Computed values

compound, space group, case, method, result
ordered Cd0.5Zn0.5Te, No. 156, "(11-20) surface plane, 6.6 Å thick layer", LDA, IP 5.69 eV
ordered Ga0.8Al0.2As, No. 160, "substitutional Zn on the Ga site (Zn_Ga) (site 1 of 4), 1-in-12 replacement", PET-OMat-S (machine-learned potential), energy of substitution 0.49 eV